DFT results

r²SCAN run on orthorhombic ReP4 in No. 61 finished: formation energy per atom = -0.40 eV atom⁻¹
HSEsol run on orthorhombic K2Li2TiS4 in No. 68 finished: calculated band gap = 3.44 eV
r²SCAN run on orthorhombic GdBiThO2 in No. 63 finished: atomic volume = 20.6 Å^3/atom
r2SCAN+rVV10 run on CaPtO3 in Cmcm finished: B0 = 176 GPa
diffusion Monte Carlo on cohesion (with LDA's fixed nodes) run on tetragonal CsClF2 in No. 140 finished: E_coh (DMC) = 2.69 eV atom⁻¹
r²SCAN run on triclinic Y2Th5O13 in No. 1 finished: formation energy per atom = -4.06 eV atom⁻¹
r²SCAN run on rhombohedral RbSbSe2 in No. 166 finished: ρ_calc = 4.88 g/cm^3, decomposition energy (negative if stable) = 61 meV per atom, atomisation energy per atom = 2.85 eV atom⁻¹
GGA-PBEsol run on cubic Ni20Pd3B6 in No. 225 finished: formation energy per atom = -0.23 eV atom⁻¹